{"formula": "NbMoS4", "sg": "#160", "case": "+1.5% shear strain between [11-20] and [1-100]", "xc": "DFT-r2SCAN", "density of states within about 0.2 eV of the Fermi level [states/eV per atom]": 0.439}
{"formula": "Ta2Ir", "sg": "#139", "xc": "MS0", "density of states within about 0.2 eV of the Fermi level [states/eV per atom]": 0.879, "mean Fermi velocity [10⁵ m/s]": 4.079}
{"formula": "In3PtAu2", "sg": "P4/mmm", "case": "on the lattice of Mg3PtAu2", "xc": "DFT-r2SCAN", "density of states within about 0.2 eV of the Fermi level [states/eV per atom]": 0.256}
{"formula": "Zr3S3Se2Te", "sg": "#156", "case": "+1.6% biaxial strain in the (0001) plane", "xc": "r2SCAN+D3(BJ)", "density of states within about 0.2 eV of the Fermi level [states/eV per atom]": 0.201, "energy relative to the unstrained cell [meV/atom]": 4.660, "mean in-plane stress, positive in tension [GPa]": 2.011}
{"formula": "Ni2CuTi5", "sg": "Imm2", "xc": "rev-vdW-DF2", "density of states within about 0.2 eV of the Fermi level [states/eV per atom]": 1.544}
{"formula": "B2Al2NP3", "sg": "P3m1", "xc": "DFT-PBEsol", "density of states within about 0.2 eV of the Fermi level [states/eV per atom]": 0.140}
{"formula": "Ca2Au4GaGe3", "sg": "#115", "case": "on the lattice of Ba2Au4GaGe3", "xc": "PBEsol+SOC", "density of states within about 0.2 eV of the Fermi level [states/eV per atom]": 0.448}
{"formula": "antiperovskite Sc3InN", "sg": "Pm-3m", "case": "at 6 GPa", "xc": "DFT-PBEsol", "density of states within about 0.2 eV of the Fermi level [states/eV per atom]": 0.431}
{"formula": "TiBi2ScO6", "sg": "R3", "case": "on the lattice of TiBi2FeO6", "xc": "DFT-r2SCAN", "remark": "doubtful: a missing or small moment may come from starting with too little spin, or none", "density of states within about 0.2 eV of the Fermi level [states/eV per atom]": 0.300}
{"formula": "SrZn2Te3", "sg": "#164", "xc": "DFT-r2SCAN", "density of states within about 0.2 eV of the Fermi level [states/eV per atom]": 0.146}
{"formula": "AuCu", "sg": "#221", "case": "+2.4% biaxial strain in the (001) plane, other dimensions held", "xc": "DFT-PBEsol", "density of states within about 0.2 eV of the Fermi level [states/eV per atom]": 0.313, "mean Fermi velocity [10⁵ m/s]": 10.54, "energy relative to the unstrained cell [meV/atom]": 14.57, "mean in-plane stress, positive in tension [GPa]": 6.849}
{"formula": "Hf3Pd2Al3", "sg": "#189", "case": "-3% uniaxial strain along [1-100], other dimensions held", "xc": "r2SCAN+rVV10", "density of states within about 0.2 eV of the Fermi level [states/eV per atom]": 0.510}
{"formula": "Ba2PtPdSn4", "sg": "#38", "xc": "DFT-PBEsol", "density of states within about 0.2 eV of the Fermi level [states/eV per atom]": 0.363}
{"formula": "TiPtGe", "sg": "#11", "case": "on the lattice of VPtGe", "xc": "DFT (LDA)", "density of states within about 0.2 eV of the Fermi level [states/eV per atom]": 0.608}
{"formula": "Mn2Rh3Bi", "sg": "#164", "xc": "PBEsol+SOC", "density of states within about 0.2 eV of the Fermi level [states/eV per atom]": 0.632, "largest spin moment on one atom [μB]": 3.736, "largest orbital moment on one atom, in size [μB]": 0.022}
{"formula": "Sc5SiSeS3", "sg": "Cm", "case": "-1.2% biaxial strain in the (010) plane", "xc": "DFT-HSE06", "density of states within about 0.2 eV of the Fermi level [states/eV per atom]": 0.347, "energy relative to the unstrained cell [meV/atom]": 4.201, "mean in-plane stress, positive in tension [GPa]": -3.081}
{"formula": "Ti3Ta2NbGe4", "sg": "#38", "case": "-1% biaxial strain in the (001) plane", "xc": "DFT-r2SCAN", "density of states within about 0.2 eV of the Fermi level [states/eV per atom]": 0.325, "energy relative to the unstrained cell [meV/atom]": 3.323, "mean in-plane stress, positive in tension [GPa]": -3.186}
{"formula": "MnGeS3", "sg": "#63", "xc": "LDA+U", "density of states within about 0.2 eV of the Fermi level [states/eV per atom]": 0.443, "spin polarisation near the Fermi level [%]": 44.30, "largest spin moment on one atom [μB]": 4.027}
{"formula": "TaFeAgO6", "sg": "#149", "xc": "rMS-RPBEl", "density of states within about 0.2 eV of the Fermi level [states/eV per atom]": 0.343, "spin polarisation near the Fermi level [%]": 36.02, "largest spin moment on one atom [μB]": 2.276}
{"formula": "RhRu5", "sg": "#65", "xc": "mBEEF", "density of states within about 0.2 eV of the Fermi level [states/eV per atom]": 0.998}
{"formula": "BaPtAs2", "sg": "Cmcm", "xc": "AM05", "density of states within about 0.2 eV of the Fermi level [states/eV per atom]": 0.346}
{"formula": "Ti5ZnPb2", "sg": "#139", "xc": "BEEF-vdW", "density of states within about 0.2 eV of the Fermi level [states/eV per atom]": 1.212}
{"formula": "WNi7", "sg": "#225", "xc": "DFT-r2SCAN", "density of states within about 0.2 eV of the Fermi level [states/eV per atom]": 0.837, "spin polarisation near the Fermi level [%]": -44.03}
{"formula": "VFeGa", "sg": "#107", "xc": "DFT-HSE06", "density of states within about 0.2 eV of the Fermi level [states/eV per atom]": 0.281, "mean Fermi velocity [10⁵ m/s]": 3.149, "shear modulus (Hill average) [GPa]": 74.11, "Young's modulus (Hill average) [GPa]": 198.6, "elastic constant C11 [GPa]": 370.9, "elastic constant C12 [GPa]": 114.7}